Simulation summary

Q: What does RS-DDH give for C$_{4}$H$_{3}$N$_{3}$ in Pc (at 1.5 GPa)?
A: The computed band gap is 6.76 eV.

Task: estimate the PBEsol+SOC result for TiSi$_{3}$NbC$_{5}$ in P3m1.
Answer: computed band gap 0.00 eV